Calculated properties

When the (110) surface plane of Ru3Sr2O8 (space group C2/m) (10.8 Å slab) is calculated with AM05, the net moment is 0.05 μB per atom.

We ran GGA-PBEsol on Mg2GeSe4 (space group I-42m) and found that its static permittivity is 8.3.

We ran HSE06 hybrid DFT on a neutral vacancy on the Cd sublattice (V_Cd) (site 4 of 6) in Cd6MgSeTe6 (space group R3m) (42 atoms per supercell) and found that its calculated widest gap near the Fermi level is 1.179 eV and its calculated gap between filled and empty levels is 0.000 eV.

When substitutional Cl on the S site (Cl_S) in cobalt arsenic sulfide (space group Pmn2_1) (on 1 of 8 sublattice sites) is calculated with r²SCAN+rVV10 (remark: doubtful: it includes the strain energy of another functional's geometry), the substitution energy is 1.13 eV.

We ran r2SCAN meta-GGA on Fe10CrV3 (space group Amm2) (remark: doubtful) and found that its net moment is 1.47 μB per atom.

We ran r2SCAN meta-GGA on substitutional Ti on the W site (Ti_W) in WCo2Si2 (space group I4/mmm) (on 1 of 5 sublattice sites) and found that its substitution energy is -2.72 eV.

When substitutional Si on the Ge site (Si_Ge) in Fe3Ge (space group Fm-3m) (on 1 of 8 sublattice sites) is calculated with GGA-PBEsol, the density of states within about 0.4 eV of the Fermi level is 0.882 states/eV per atom, the spin polarisation near the Fermi level is 2.84 % and the largest spin moment on one atom is 2.597 μB.

We ran HSE06 hybrid DFT on the (110) surface plane of Al3Ni2Nb (space group P4/mmm) (8.1 Å slab) and found that its density of states within about 0.2 eV of the Fermi level is 0.405 states/eV per atom.